Calculated properties

1T-SnSe2 (P-3m1, no. 164), small hole polaron / r²SCAN+rVV10 (remark: no self-trapped carrier was found) / stabilisation energy of the self-trapped state 0.00 eV
ZnIn2TeSe3 (P1, no. 1), small hole polaron / r²SCAN+rVV10 (remark: no self-trapped carrier was found) / stabilisation energy of the self-trapped state 0.00 eV
BaGaSnH (P3m1, no. 156), electron self-trapping / r²SCAN (remark: no self-trapped carrier was found) / stabilisation energy of the self-trapped state 0.00 eV
Ag2HgGeS4 (I-42m, no. 121), electron self-trapping / r²SCAN (remark: no self-trapped carrier was found) / stabilisation energy of the self-trapped state 0.00 eV
MgCdSe2 (P-4m2, no. 115), small hole polaron / r²SCAN+rVV10 (remark: no self-trapped carrier was found) / stabilisation energy of the self-trapped state 0.00 eV
MgBe2Te3 (Cc, no. 9), small hole polaron / r²SCAN+rVV10 (remark: no self-trapped carrier was found) / stabilisation energy of the self-trapped state 0.00 eV
Cd2GeSiP4 (I-4, no. 82), small hole polaron / r²SCAN (remark: no self-trapped carrier was found) / stabilisation energy of the self-trapped state 0.00 eV
Ca3Zn3Te2O12 (Ia-3d, no. 230), small hole polaron / r²SCAN / stabilisation energy of the self-trapped state 0.45 eV / height of the level above the top of the valence band 1.78 eV / structural distortion energy ΔE_dist 1.33 eV
Ca2BiF (P21/c, no. 14), electron self-trapping / r²SCAN+rVV10 (remark: no self-trapped carrier was found) / stabilisation energy of the self-trapped state 0.00 eV
In2GeSe (I-42d), self-trapped hole / r²SCAN+rVV10 (remark: no self-trapped carrier was found) / stabilisation energy of the self-trapped state 0.00 eV
δ-GeS2, electron self-trapping / r²SCAN+rVV10 / stabilisation energy of the self-trapped state 0.08 eV / level position below the CBM 1.00 eV / structural distortion energy ΔE_dist 0.92 eV
HgCd2O3 (R-3m), self-trapped electron / r²SCAN (remark: no self-trapped carrier was found) / stabilisation energy of the self-trapped state 0.00 eV